{"compound": "Si11Sn", "space_group": "Cm", "system": "ε = -2.25% along [001], all other strain components zero", "method": "PBE0@PBE", "calculated minimum direct band gap [eV]": 1.651}